DFT results

Calculations on WO2Cl(ads) on Si-terminated t-WSi2(112) (O precoverage = 12.9 nm⁻²) (supercell area of 1.24 nm²) with rev-vdW-DF2 (remark: the surface itself rearranges; the layer rearranges into a higher form than its reference, and a lower one may exist; may include a further rebuilding of the surface) yield a smallest bond length between W of the adsorbate and Si of the surface of 2.49 Å, a shortest bond from adsorbate W to surface W of 3.25 Å, a smallest bond length between O of the adsorbate and Si of the surface of 1.66 Å, a smallest bond length between O of the adsorbate and W of the surface of 2.24 Å, a W–Cl bond distance in the adsorbate of 2.31 Å and a d_max(W-O) within the adsorbate of 2.08 Å.